Computed values

Calculations on GeTcO3 [R-3, #148] with r²SCAN yield a magnetic moment of 0.00 Bohr magnetons per atom.
Calculations on Sr4HfTiO8 [C2/m, #12] with r²SCAN yield an atomic volume of 14.4 Å3/atom.